First-principles data

| formula | symmetry | case | functional | remark | result |
|---|---|---|---|---|---|
| Mg4SnSiO8 | P3m1 | - | LDA | - | hole mass (harmonic mean over directions) 3.233 m_e |
| C12H12N2Te2 | P-1 | under 8 GPa pressure | r2SCAN+D3(BJ) | - | hole mass (harmonic mean over directions) 0.734 m_e |
| Li2SiSO6 | R3 | - | r²SCAN | - | hole mass (harmonic mean over directions) 3.302 m_e; shear modulus (Hill average) 74.22 GPa; Young's modulus (Hill average) 185.7 GPa; elastic constant C11 421.6 GPa; elastic constant C12 125.8 GPa |
| CdZnTe2 | Pna21 | -3.6% uniaxial strain along [001] | r²SCAN | - | hole mass (harmonic mean over directions) 0.235 m_e; energy relative to the unstrained cell 9.566 meV/atom; uniaxial stress, positive in tension -2.552 GPa |
| C6H8B2O4 | P-1 | biaxially strained by +1.2% in the (010) plane | mTASK | doubtful | hole mass (harmonic mean over directions) 1.974 m_e |
| C5H8Te3 | C2/c | under 2 GPa pressure | r2SCAN+D3(BJ) | - | hole mass (harmonic mean over directions) 0.776 m_e |
| ZrSnSi2O8 | I-4 | -1.5% biaxial strain in the (001) plane | MS-B86bl | doubtful | hole mass (harmonic mean over directions) 1.685 m_e |
| Mg6GeO8 | Fm-3m | (001)-plane biaxial strain: +1.6%, cell clamped out of plane | BLYP | doubtful | hole mass (harmonic mean over directions) 2.663 m_e |